Computed values

When BaSb2O6 in P-31m (+2.4% (0001) biaxial strain) is calculated with DFT-PBEsol, the lowest zone-center optical phonon frequency (negative if imaginary) is 90.84 cm⁻¹.